Computed values

formation of cyclo[CCHCHCHCHCH]* and OH* from C6H6* and O* on the (10-11) surface of ruthenium by RPBE//rev-vdW-DF2 (remark: not checked against measurements) → energy change of the surface reaction, each species adsorbed on its own 0.57 eV
bare Mo(110), reaction MoO2Br2 → MoO2Br2* (between the inhibitors) at a full inhibitor layer of bis(dimethylamino)dimethylsilane (bound by SiMe2(NMe2)2 → SiC6H17N2* + ½ H2; 2.0 per nm²), 1.54 nm² cell by optB88-vdW//r²SCAN+rVV10 (remark: not checked against measurements; the inhibitors move aside, over an unknown barrier) → ΔE, separated reactants → adsorbed products -4.14 eV